Computed values

According to r²SCAN+rVV10, a supported cluster of 4 tantalum atoms on bare β-Mo$_{2}$N(001) (unreacted with the surface) (remark: this method missed its lab check; rests on an intact structure that is metastable against reacting with the surface; the slab's magnetism may be an artefact) has an energy of the heaped or upright form less the flat-lying form of 2.29 eV.
At the RPBE on rescaled r²SCAN geometries level, a free-standing 0.84 nm thick (001) film of NiSi (space group Pnma) (12 atomic layers, both faces Si-terminated and cut 0.59 Å above the next Ni layer, with 5.9 F atoms/nm² adsorbed in an ordered layer on the top face, 300 K, current along [100]) (remark: not checked against measurements) shows a ballistic conductance per width of 4.41 G₀/nm, a ballistic conductance per cross-sectional area of 0.402 ×10¹⁵ S/m², a ratio to the bulk's ballistic conductance per area of 0.631 and a ratio to the bulk's conductivity (at the same constant relaxation time) of 0.302.
At the ωB97M-V//r²SCAN+rVV10 level, the reaction O-H* + Ru(dmpd)2 → O-Ru(dmpd)* + Hdmpd (Ru(dmpd)2 = bis(2,4-dimethylpentadienyl)ruthenium) at a full inhibitor layer of acetic acid (bound by AcOH + OH* → C2H3O2* + H2O; 3.4 per nm²) on amorphous SiO$_{2}$ with 4.1 OH per 100 Å² of surface (slab cell with a surface area of 1.45 nm²) (remark: not checked against measurements; from a constrained structure, not a true saddle; one patch of a glass that a learned potential made; the slab has a lower form) shows a transition-state energy (relative to the separated reactants) of 0.57 eV, an activation barrier (from the adsorbed state) of 1.44 eV and a shift of the transition-state energy by the inhibitor (inhibited less uninhibited surface, each at its best site) of 0.44 eV.
At the RPBE//r²SCAN+rVV10 level, the ligand transfer Cl* + Sn(acac)2 → acac* + SnCl(acac), which hands acac to a top Mg atom (originally bonded to 5 Cl) on MgCl$_{2}$(10-14) surface (A = 1.56 nm² per surface cell) (remark: r2SCAN+rVV10 missed its lab check on barriers; a lower path may exist) shows an activation barrier (from the adsorbed state) of 0.80 eV, a transition-state energy (relative to the separated reactants) of 0.62 eV, a reverse barrier (from an intermediate) of 0.29 eV and an overall barrier (largest rise from any state to a later one, desorption included) of 0.80 eV.
According to scalar-relativistic MP2, an isolated neutral Y–Y atom pair (lowest electronic state found, relative to the separated-atom limit) (remark: not checked against measurements) has an interaction energy (1.6 Å apart) of 17.73 eV, an interaction energy (1.8 Å apart) of 7.149 eV, an interaction energy (2 Å apart) of 2.108 eV, an interaction energy (2.2 Å apart) of 0.056 eV, an interaction energy (2.4 Å apart) of -0.633 eV and an interaction energy (2.6 Å apart) of -0.870 eV.
At the B2GP-PLYP-D3(BJ)//ωB97X-D3(BJ) level, dissociative ionization of gaseous SiH(NH$_{2}$)$_{2}$ by electron impact to give SiH(NH$_{2}$) + NH$_{2}$⁺ + 2 e⁻ (remark: not checked against measurements) shows a thermochemical threshold energy at 0 K of 13.88 eV.
At the ωB97X-D3(BJ) level, the gas-phase reaction MoH2Cp2 + Si(OH)(OSiH3)3 → MoHCp2(OH) + SiH(OSiH3)3 (second reactant: a molecular model of a lone silanol; surface modeled: silica) shows a reaction entropy at 298 K and 1 bar of -17.3 J/(mol K) and a zero-point contribution to the reaction enthalpy of 3.3 kJ/mol.
According to optB88-vdW//r²SCAN+rVV10, an inhibitor layer of 3-hexyne (bound by hexyne → C6H9* + H*) on bare C54-TiSi2(001) (1.57 nm² cell) (remark: r2SCAN+rVV10 missed its lab check on layers' densities and losses; the slab has a lower form) has a saturation coverage (until sites run out or further molecules gain over 1.9 eV less than the first) of 2.6 molecules per nm².
At the r²SCAN level, the 11 O atoms (those within 4 Å of the defect) at an O vacancy (charge +2; the missing O was bonded to 1 In, 2 Ga and 1 Zn; nearest metals In at 2.2 Å, Zn at 2.4 Å, Ga at 2.5 Å, Ga at 2.8 Å and In at 3.1 Å) in a-InGaZnO$_{4}$ cooled at a rate of 3 × 10¹² K/s (remark: not checked against measurements; a learned potential made the glass; without the cell's charged background, about 0.2 eV higher per unit of positive charge) shows a mean initial-state O 1s binding-energy shift (relative to the same atoms without the defect) of 0.27 eV.
At the PBEsol on rescaled r²SCAN geometries (VASP) level, substitutional As on the Ga site at the (111) intrinsic stacking fault in cubic GaAs (space group F-43m) (charge q = 0, vs. the same site in the bulk crystal) (remark: not checked against measurements) shows a site energy (0.4 Å from the fault's middle towards the cation face, in hexagonal stacking) of -0.177 eV and a site energy (2.9 Å from the fault's middle towards the anion face, in hexagonal stacking) of -0.042 eV.
According to HSE06 ΔSCF on r²SCAN geometries, a defect pair of an oxygen vacancy and gallium on the indium site in bixbyite In$_{2}$O$_{3}$ (charge +2, on the In site with 6 O at 2.13 to 2.23 Å, atom: O with 1 Ga at 1.96 Å and 3 In at 2.14 to 2.41 Å, 2.0 Å from the defect) (remark: such values missed their lab check) has a core-level O 1s binding-energy shift (relative to the perfect crystal) of 1.09 eV.
At the ωB97M-V/SMD//B3LYP-D4 with no outer waters level, aqueous [Ru(C5H8NO2)(H2O)4]²⁺ (octahedral, doublet, ligand bound by 1 amine N and 1 carboxyl O; ligand, in any protonation state: L-prolinate) shows a Wiberg bond order from Ru to the ligand's carboxyl O of 0.57, a Wiberg bond order from Ru to the ligand's amine N of 0.49, a lowest Wiberg bond order from Ru to water of 0.26 and a highest Wiberg bond order from Ru to water of 0.38.